Computed values

We ran RPBE on rescaled rev-vdW-DF2 geometries on Ga occupying a single Ru vacancy in CsCl-type RuSi, 4.2 Å below the mixed Ru–Si termination of the (110) surface (remark: the same calculation in rev-vdW-DF2 missed its lab check on pure metals) and found that its formation energy of substitutional Ga at the Ru site relative to GaH3(g) − 3/2 H2(g) and Ru(s) is 2.02 eV.